Calculated properties

With DFT (r2SCAN), we obtain for Ca3IrN3 (Cmcm) an average on-site harmonic force constant for calcium of 114 N/m, an average on-site harmonic force constant for iridium of 399 N/m and an average on-site harmonic force constant for nitrogen of 177 N/m.

Calculations on n-type conduction in johachidolite (CaAlB3O7) with HSE06+SOC yield an absolute Seebeck coefficient S(T = 300 K) at doping level N = 1e+18 cm⁻³ of -467 μV K⁻¹, an absolute Seebeck coefficient S(T = 300 K) at doping level N = 1e+19 cm⁻³ of -273 μV K⁻¹, an absolute Seebeck coefficient S(T = 300 K) at doping level N = 1e+20 cm⁻³ of -108 μV K⁻¹ and an absolute Seebeck coefficient S(T = 300 K) at doping level N = 1e+21 cm⁻³ of -33 μV K⁻¹.

Calculations on TlBi2Cl7 (P-1) with r2SCAN+rVV10 yield a Cl a-axis RMS displacement at 298 K of 0.184 Å, a root-mean-square displacement of chlorine atoms along b at 298 K of 0.177 Å and a Cl c-axis RMS displacement at 298 K of 0.181 Å.

With DFT (PBEsol), we obtain for CrPd5 (P-62m) a spin-resolved plasma frequency ωp (each spin) of 2.3 eV, a single-spin density of states at the Fermi energy of 0.91 per eV per atom, a λep in each spin channel of 0.52 and a transport electron-phonon coupling constant for each spin channel of 0.54.

Calculations on BaZr2O5 (C2/m) (at 300 K) with DFT (r2SCAN) yield a lattice thermal conductivity along the a axis within a single 100 nm grain of 1.1 W/(m K), a grain-interior phonon thermal conductivity parallel to b at 100 nm grain size of 2.4 W/(m K) and a phonon thermal conductivity in the c direction inside one 100 nm grain of 1.4 W/(m K).

With DFT (r2SCAN), we obtain for Dy2CuB8O16 (P2_1/c) (at 600 K) a 50% quantile of the κL-weighted phonon frequency distribution of 83 cm⁻¹ and a 90% quantile of the κL-weighted phonon frequency distribution of 724 cm⁻¹.

Calculations on CrTiTaO6 (P4_2nm) with r2SCAN+U yield a calculated direct band gap of 2.37 eV and a calculated Eg^SOC of 2.28 eV.

Calculations on zircon-type ytterbium phosphate (at 600 K) with DFT (r2SCAN) yield a frequency at which the normalised accumulated lattice thermal conductivity for 100 nm crystallites reaches 50% of 79 cm⁻¹ and a frequency at which the normalised accumulated lattice thermal conductivity for 100 nm crystallites reaches 90% of 317 cm⁻¹.

With DFT (r2SCAN), we obtain for LiSAF (LiSAF) (at 300 K) a median mean free path (MFP) of heat-conducting phonons of 16 nm, a median group speed of heat-conducting phonon modes of 3.5 km s⁻¹ and a median heat-carrier lifetime of 4.5 ps.

With DFT (r2SCAN), we obtain for AgIn(BF4)2 (P-3) (remark: has imaginary modes) a high-frequency dielectric constant of 2.24, a refractive index (RI) of 1.50, a birefringence Δn of 0.011, a R (below Eg) of 0.040, an electronic contribution to the polarizability of 12.6 Å³ per formula unit and a highest LO frequency of the IR-active modes of 1123 cm⁻¹.

With DFT (r2SCAN), we obtain for SrZn2WN4 (I-42m) (at 300 K) a median mean free path (MFP) of heat-conducting phonons of 42 nm, a median group speed of heat-conducting phonon modes of 2.7 km s⁻¹ and a median heat-carrier lifetime of 13 ps.

With r2SCAN+U, we obtain for 2H-cesium nickel fluoride (at 300 K) a 50% quantile of the κL-weighted phonon frequency distribution of 143 cm⁻¹ and a 90% quantile of the κL-weighted phonon frequency distribution of 251 cm⁻¹.

Calculations on CaGeSe2 (Pm) with r2SCAN+SOC (remark: The undoped crystal's own electrons and holes change the coefficient by 10 μV/K or more up to 10¹⁸ per cm³ at 900 K, and the second set's often at heavier doping and lower temperature too. Those values hang on the gap, and on giving electrons and holes the same relaxation time. r2SCAN usually makes a gap too narrow. HSE06 gives these bands a gap of 1.05 eV) yield an undoped thermopower S at 600 K with relaxation time inversely proportional to the DOS of -132 μV K⁻¹ and an undoped thermopower S at 900 K with relaxation time inversely proportional to the DOS of -192 μV K⁻¹.

Calculations on holes in CrVO4-type indium vanadate with HSE06+SOC yield an absolute Seebeck coefficient S(T = 300 K) at doping level N = 1e+18 cm⁻³ of 571 μV K⁻¹, an absolute Seebeck coefficient S(T = 300 K) at doping level N = 1e+19 cm⁻³ of 375 μV K⁻¹, an absolute Seebeck coefficient S(T = 300 K) at doping level N = 1e+20 cm⁻³ of 204 μV K⁻¹ and an absolute Seebeck coefficient S(T = 300 K) at doping level N = 1e+21 cm⁻³ of 120 μV K⁻¹.

Calculations on Mg3BiSb (P-1) with r2SCAN and r2SCAN+rVV10 yield a highest LO frequency of the IR-active modes of 289 cm⁻¹.

Calculations on holes in BaAg2SiTe2Se2 (C2) with HSE06+SOC yield an absolute Seebeck coefficient S(T = 900 K) at doping level N = 1e+18 cm⁻³ of 500 μV K⁻¹, an absolute Seebeck coefficient S(T = 900 K) at doping level N = 1e+19 cm⁻³ of 313 μV K⁻¹ and an absolute Seebeck coefficient S(T = 900 K) at doping level N = 1e+20 cm⁻³ of 138 μV K⁻¹.

With r2SCAN+rVV10, we obtain for Cu2ZnGeTe4 (I-42m) (at 300 K) a force from third-order IFCs as % of that from second-order IFCs at classical thermal displacements of 21, a four-phonon share of heat-carrying phonon scattering in per cent of 17 and a Wigner coherence term as a percentage of total κL of 1.

Calculations on In5As3S3 (Pmm2) with r2SCAN+rVV10 and r2SCAN yield a 11 component of the elastic stiffness tensor in Voigt notation of 83.3 GPa, a 12 component of the elastic stiffness tensor in Voigt notation of 12.3 GPa, a 13 component of the elastic stiffness tensor in Voigt notation of 26.3 GPa, a 22 component of the elastic stiffness tensor in Voigt notation of 76.5 GPa, a 23 component of the elastic stiffness tensor in Voigt notation of 26.2 GPa and a 33 component of the elastic stiffness tensor in Voigt notation of 46.8 GPa.

With DFT (r2SCAN), we obtain for Zn2SnS4 (I-42m) a maximum longitudinal piezoelectric stress coefficient of 0.19 C/m2, a maximum longitudinal piezoelectric strain constant of 2.6 pC/N, a largest shear piezoelectric strain coefficient of 6.5 pC/N, a magnitude of the piezoelectric charge constant under hydrostatic pressure of 0.0 pC/N, an effective g33 along the optimum direction of 34.0 mV m/N and a largest electromechanical coupling k_t² of 0.5 %.

Calculations on Ba2As2O5 (P2_1/c) with DFT (r2SCAN) yield a Ba a-axis RMS displacement at 298 K of 0.101 Å, a root-mean-square displacement of barium atoms along b at 298 K of 0.103 Å, a Ba c-axis RMS displacement at 298 K of 0.112 Å, an As a-axis RMS displacement at 298 K of 0.090 Å, a root-mean-square displacement of arsenic atoms along b at 298 K of 0.099 Å and an As c-axis RMS displacement at 298 K of 0.109 Å.

Calculations on MgRuSn4 (I4/mcm) with DFT (r2SCAN) yield a plasma frequency of 2.5 eV, a root-mean-square Fermi velocity of 0.45 ×10⁶ m/s, a density of states at the Fermi level for both spins of 0.25 per eV per atom, an electron–phonon coupling constant λ of 0.26, an electron–phonon transport coupling constant λtr of 0.26 and an energy below which phonons contribute 50% of the transport coupling constant λtr of 16 meV.

With r2SCAN+rVV10 and PBEsol, we obtain for Tl9GdTe6 (I4/m) a high-frequency dielectric constant of 20.0, an ionic part of the relative permittivity of 37.2, a refractive index (RI) of 4.47, a birefringence Δn of 0.130, a R (below Eg) of 0.402 and an electronic contribution to the polarizability of 107 Å³ per formula unit.

With DFT (r2SCAN), we obtain for Sr4GaRuO8 (Cmmm) a Ru a-axis RMS displacement at 298 K of 0.052 Å, a root-mean-square displacement of ruthenium atoms along b at 298 K of 0.058 Å, a Ru c-axis RMS displacement at 298 K of 0.052 Å, an O a-axis RMS displacement at 298 K of 0.091 Å, a root-mean-square displacement of oxygen atoms along b at 298 K of 0.086 Å and an O c-axis RMS displacement at 298 K of 0.091 Å.

With DFT (r2SCAN), we obtain for Na3LiP2O7 (C222_1) a heat of formation of -2.46 eV/atom.